amorphous Al2O3 with 7.2 F per nm², surface Al atom (bonded to F and 3 O; 1.6 Å below the adsorbate-free surface's top heavy atom) beside intact adsorbed HCl, coverage 0.90 per nm² / PBEsol ΔSCF on r2SCAN+rVV10 geometries (remark: its lab check passed, but had no case like this; one small patch, and a learned potential made the glass; the surface is metastable, as it has a lower form; its calibration, in a metal, may not carry over; a bond of the surface opens) / E_B(Al 2p3/2) (adsorbate-free surface E_vac = 0, calibrated to one experimental line): 80.78 eV
pristine NiAl (110) facet, surface Al atom (bonded to 6 Ni and 3 Al, and to F and C of the adsorbate; 0.1 Å above the adsorbate-free surface's top heavy atom) beside reacted hexafluorobutadiene (split into 2 × F (on Al) and C4F4 (on Al and Ni)), surface coverage 1.08 nm⁻² / RPBE ΔSCF on r2SCAN+rVV10 geometries (remark: its lab check passed, but had no case like this; its calibration, in a metal, may not carry over; other products may be lower) / Al 2p3/2 binding energy (referenced to the Fermi level, calibrated to one measured line): 73.39 eV
pristine RuAl (110) facet, surface Al atom (bonded to 6 Ru and 4 Al, and to Al of the adsorbate; 0.1 Å below the adsorbate-free surface's top heavy atom) beside intact adsorbed AlCl3, surface coverage 1.00 nm⁻² / RPBE ΔSCF on r2SCAN+rVV10 geometries (remark: its lab check passed, but had no case like this; its calibration, in a metal, may not carry over; at best metastable, as a reacted form is lower) / Al 2p3/2 binding energy (referenced to the Fermi level, calibrated to one measured line): 71.93 eV